First-principles data

diplatinum silicide (I4/mmm), unsupported (101) film with a thickness of 0.33 nm, made, 3-atomic-layer slab, both surfaces Pt-terminated, unrelaxed spacing of 0.82 Å to the subsurface Si layer, T = 300 K, transport along [010] by PBEsol on rescaled r2SCAN geometries (remark: not checked against measurements) -> ballistic conductance per unit width 3.74 G₀/nm, ballistic conductance per unit cross-sectional area 0.883 ×10¹⁵ S/m², conductance per unit cross section relative to bulk in the ballistic limit 1.77, conductivity relative to bulk at the same constant relaxation time 1.33
cobalt monosilicide (P213), unsupported (110) film with a thickness of 0.62 nm, made, 12 atomic layers, Si-terminated on both faces and cut 0.58 Å above the next Co/Si layer, ordered O adlayer of 3.7 atoms/nm² on the top face, 300 K, current along [001] by RPBE on rescaled r2SCAN geometries (remark: not checked against measurements; functionals differ widely on its moments) -> ballistic conductance per unit width 2.76 G₀/nm, ballistic conductance per unit cross-sectional area 0.340 ×10¹⁵ S/m², conductance per unit cross section relative to bulk in the ballistic limit 4.51, conductivity relative to bulk at the same constant relaxation time 4.09, relative contribution of the majority spin channel to the total ballistic conductance 42 %, ballistic conductance ratio G/G_clean (same crystallographic direction) 0.953
nickel monoaluminide (Pm-3m), unsupported (110) film with a thickness of 5.06 nm, made, 25 atomic layers thick, [1-10] transport direction, T = 300 K by PBEsol on rescaled r2SCAN geometries (remark: not checked against measurements) -> ballistic conductance per unit width for a Fermi level shift of -0.2 eV 57.2 G₀/nm, ballistic conductance per unit width for a Fermi level shift of -0.1 eV 58.3 G₀/nm, ballistic conductance per unit width for a Fermi level shift of +0.1 eV 59.0 G₀/nm, ballistic conductance per unit width for a Fermi level shift of +0.2 eV 58.1 G₀/nm
OsAl (Pm-3m), unsupported (111) film with a thickness of 0.43 nm, made, 5 atomic layers thick, Al-terminated top and bottom, current in the [1-21] direction at 300 K by RPBE on rescaled r2SCAN geometries (remark: not checked against measurements; functionals differ widely on its moments) -> ballistic conductance per unit width 5.79 G₀/nm, ballistic conductance per unit cross-sectional area 1.02 ×10¹⁵ S/m², conductance per unit cross section relative to bulk in the ballistic limit 0.764, conductivity relative to bulk at the same constant relaxation time 0.489